At the DFT (PBEsol) level, Y on Ta's site at the 1/2⟨111⟩ 71° mixed dislocation in Ta in Im-3m, No. 229 (b = 1/2⟨111⟩, line direction ⟨111⟩, slip plane (110), defect spacing of 8.5 Å along the line) shows a distance from Y to its nearest atom (in the bulk) of 2.92 Å and a Löwdin charge of Y (in the bulk) of -0.34 e.
At the DFT (r2SCAN) level, H diffusion along the coincidence interface of Ru(0001) with N-terminated wurtzite AlN(000-1) (coincidence-site match of 4:3 surface cells, θ = 30°, AlN strain 0.5%, 0.5%) (remark: this method missed its lab check; an idealized interface) shows a segregation energy from its most stable site in bulk Ru (negative if bound) of -0.07 eV.
According to PBEsol on r2SCAN geometries, vacancy-assisted Cr migration in Zr in P63/mmc, No. 194 (occupying the Zr lattice site, associated with a missing Zr atom) (remark: the same calculation in r2SCAN missed its lab check on differences between solutes) has an activation energy of diffusion with equilibrium vacancies of 2.97 eV and an activation energy of diffusion at a fixed vacancy concentration of 0.79 eV.
At the HSE06 ΔSCF on r2SCAN+rVV10 geometries level, a surface O atom (bonded to H and 3 La; donating an H bond to Cl; 0.4 Å above the adsorbate-free surface's top heavy atom) beside reacted HCl (split into Cl (on La) and H (on O)) on clean hexagonal La2O3(0001) (adsorbed at an areal density of 0.83/nm²) (remark: its lab check passed, but had no case like this; other products may be lower; a little less sure, as it converged slowly) shows a core-level O 1s binding energy (from the vacuum level of the adsorbate-free surface, calibrated to one measured line) of 535.70 eV.
According to r2SCAN+rVV10, antipolar orthorhombic (Pbca) ZrO2 with Ge on 6.25% of the cation sites and Ti on 6.25% of the cation sites (stress-free, one quasi-random Zr28Ge2Ti2O64 cell) (remark: not checked against measurements; the polar phase is strongly distorted) has an energy relative to the polar Pca21 phase of 26.0 meV per formula unit.
According to DD-PBE0 on HSE06 geometries, a defect pair of a substitutional F impurity at the C site and a substitutional Al impurity at the Si site in 4H-SiC in P63mc, No. 186 (4H polytype, charge +1, spin 1/2, on the hexagonal site of Si and the quasi-cubic site of C, about Cs symmetry, nucleus: Si with 4 C at 1.88 to 1.92 Å, 2.91 Å from the atom with the most spin, mean of 2 alike) (remark: this charge is never the stable one; the isotropic part lacks core polarization) has an isotropic ²⁹Si hyperfine coupling a of -19.1 MHz and an axial ²⁹Si hyperfine coupling b (A∥ = a + 2b) of -0.86 MHz.
According to LAK on r2SCAN geometries, an O atom (bonded to 3 In at 2.07 to 2.11 Å) in In2O3 in the amorphous state (defect-free, melt-quenched sample 5) (remark: such values missed their lab check; a learned potential made the glass) has a quadrupole coupling C_Q of ¹⁷O of 5.67 MHz.
According to DFT (r2SCAN), an O atom (bonded to 3 In and 1 Zn; 2.58 Å from the defect) at an O vacancy holding one H (charge -1; as H on metal; the missing O was bonded to 2 In and 1 Ga; nearest metals Ga at 1.6 Å, In at 1.7 Å, In at 2.4 Å, Zn at 3.3 Å and Zn at 3.7 Å) in amorphous In-Ga-Zn oxide (In:Ga:Zn = 5:1:6) (remark: not checked against measurements; a learned potential made the glass; it may ionize in a larger cell; metals trap two of the electrons, and in HSE06 such forms are almost never as stable as charge +1; without the cell's charged background, about 0.2 eV higher per unit of positive charge; with the core hole its sign may differ) has an initial-state O 1s binding-energy shift (relative to its element's mean in the defect-free film) of -0.12 eV and an initial-state O 1s binding-energy shift (relative to the same atom without the defect) of -0.10 eV.
According to HSE06 ΔSCF on r2SCAN geometries, Au on Ga's site in zinc-blende GaP in F-43m (charge -2, atom: Ga with 4 P at 2.31 to 2.38 Å, 3.8 Å from the defect) (remark: such values missed their lab check, which had only other elements; one k-point can split like atoms by about 0.3 eV) has a core-level Ga 2p binding-energy shift (relative to the perfect crystal) of -0.71 eV.
According to ωB97M-V//r2SCAN+rVV10, the etch reaction SrF2(s) + 2 HCOOH(g) → Sr(HCOO)2(g) + 2 HF(g) of bulk SrF2 in Fm-3m (remark: only r2SCAN+rVV10 has a lab check's verdict) has an overall reaction energy per atom removed of 3.76 eV.
At the transition-state theory on PBEsol level, a single Ir adatom at an Ni-substituted B-type step of Ir(111), with every second edge atom replaced by Ni (remark: the same calculation in r2SCAN+rVV10 missed its lab check on barriers; the adatom is metastable, as it's lower once it enters or rearranges the surface; the added element's arrangement is assumed; the prefactor is assumed, and may be tenfold off) shows a rate per path of descending the step by exchange (25 °C) of 1200 s⁻¹, a rate per path of descending the step by exchange (100 °C) of 88000 s⁻¹, a rate per path of descending the step by exchange (250 °C) of 1.2e+07 s⁻¹ and a rate per path of descending the step by exchange (400 °C) of 1.9e+08 s⁻¹.
At the PBEsol on r2SCAN geometries level, vacancy-assisted Cu migration in Mo3Al in Pm-3n, No. 223 (occupying the Mo lattice site, associated with a missing Mo atom) (remark: not checked against measurements) shows a solute-vacancy binding energy (positive if they attract) of 0.75 eV.
According to rev-vdW-DF2, adsorbed Ru(C2H4)F4 on Al/Ru-terminated RuAl(110) (remark: some starts fell apart, so it may be short-lived) has a shortest bond from adsorbate Ru to surface Ru of 2.46 Å, a shortest bond from adsorbate F to surface Al of 1.82 Å, a Ru-C bond length within the adsorbate of 2.27 Å, a C-C bond length within the adsorbate of 1.38 Å and a longest Ru-F bond length within the adsorbate of 2.14 Å.
At the DFT-LDA level, B3 (zinc blende) ZnO containing 8.33 at.% substitutional Li (cation-site basis) and 4.17% compensating V_O (O-site basis) (zero external stress, random alloy modelled by one Zn44Li4O46 SQS) (remark: not checked against measurements) shows an energy relative to the wurtzite phase of 13.7 meV per formula unit.
At the RPBE on r2SCAN geometries level, dissolved Mo in RhSi in Pnma, No. 62 (chemical-potential range limited by precipitation of the pure elements or by vacancies forming spontaneously, without other compounds as competing phases) (remark: not checked against measurements) shows an equilibrium activation energy of diffusion as an interstitial, from its most stable site (Rh-rich) of 2.99 eV and an equilibrium activation energy of diffusion as an interstitial, from its most stable site (Si-rich) of 4.50 eV.
According to DFT (r2SCAN), He trapped at a vacancy of N in HfN in Fm-3m (He next to 3 Hf and 3 N) has a Bader charge of He of -0.14 e and a Bader volume of He of 3.8 Å³.
According to r2SCAN+rVV10, a Ti atom (in C11H19O2Ti; bonded to 2 O and 5 C, and to O of the surface) of the adsorbed product of the step O-Ti(C5Me5)(OMe)2* + H2O → O-Ti(C5Me5)(OH)(OMe)* + MeOH (earlier: Ti(C5Me5)(OMe)3 binds at O-H and loses OMe as MeOH) on hydroxylated (001) surface of anatase TiO2 with 4.7 terminal OH groups per nm² (adsorbed at an areal density of 0.78/nm²) (remark: the real surface's full reconstruction is left out; the product may have lower forms) has a shortest bond length Ti-O of 1.78 Å, a longest bond length Ti-O of 2.00 Å, a shortest bond length Ti-C of 2.32 Å, a longest bond length Ti-C of 2.42 Å, a bond length Ti-O (to the surface) of 1.83 Å and a height above the adsorbate-free surface's top heavy atom of 1.4 Å.
According to rev-vdW-DF2, the band of the symmetric Si-C stretch of CH3 bonded to Si (one mode per cell) at the reacting site after the step N-H* + SiMe3(NMe2) → N-SiMe3* + HNMe2 on a-Si3N4 with NH2 and NH surface densities of 4.3 and 4.3 nm⁻² (supercell cross-section 1.2 nm²) (remark: such values missed their lab check in r2SCAN+rVV10; one small patch, and a learned potential made the glass; the product may have lower forms; less sure, as it couples to atoms that were held) has a harmonic wavenumber of 624 cm-1.
At the PW6B95-D3(BJ)//ωB97X-D3(BJ) level, the reactant complex of the gas-phase protolysis Pt(acac)2 + H2O2 → Pt(acac)(OOH) + Hacac (singlet; Hacac: acetylacetone (enol), acac: acetylacetonate) (remark: not checked against measurements) shows an enthalpy at 298 K relative to the separated reactants of -29.7 kJ/mol.
At the RPBE//rev-vdW-DF2 level, the reaction Al(hfac)(CH3)2* → Al(hfac)(CH3)* + CH3* on Rh(111) (hfac: hexafluoroacetylacetonate) (remark: a bond is so stretched that an adsorbate may be little more than its pieces; the reactant is unbound in this method, so this means little) shows an activation barrier from the adsorbed reactant of 0.06 eV.
At the r2SCAN+rVV10 level, the band of the symmetric Mo-O stretch of O bonded to Mo (one mode per cell) at the reacting site after the step Ge-H* + MoO2Cl2 → Ge-MoO2Cl* + HCl on H/Ge(111) at 1 ML coverage (one H atop each surface Ge) (supercell cross-section 1.2 nm²) (remark: the product may have lower forms) shows a harmonic wavenumber of 1007 cm-1 and a harmonic wavenumber with D in place of H of 1007 cm-1.
According to HSE06 on r2SCAN geometries, an O atom (bonded to 1 In and 2 Ga; 2.63 Å from the defect) (the higher in coupling of 2 such) at an O vacancy holding two H (charge 0; as two H on metals; the missing O was bonded to 3 Ga; nearest metals Ga at 1.9 Å, Ga at 2.3 Å, Ga at 2.4 Å, Ga at 2.9 Å and Ga at 3.0 Å) in a-In-Ga-O (cation ratio In:Ga = 1:2) (remark: such values missed their lab check; a learned potential made the glass) has a quadrupole coupling C_Q of ¹⁷O of 4.30 MHz.
At the HSE06-D3//r2SCAN+rVV10 level, H2O2/Si(111):Cl, with each top-layer Si bonded to a single Cl (coverage 0.87 per nm², reacted: split into OH2 (unbound) and O (on Si), 1 O-O and 1 O-H bonds opened and 1 O-H bond formed) (remark: not checked against measurements; other products may be lower) shows a reactive adsorption energy from the gas (negative if exothermic) of -4.26 eV.
According to ωB97M-V/SMD//B3LYP-D4, Si–Si bond cleavage in the silicon cluster model SiHF2-SiH3 by OH⁻ in the presence of N(CH3)4⁺ in aqueous solution (3 extra explicit H2O, [preassociated etchant] = 1 M, associative mechanism) (remark: this method missed its lab check; no saddle was found, so a constrained structure stands in for it) has an electronic energy of the first transition state relative to the separated reactants (Si-O forms) of -24.8 kJ/mol.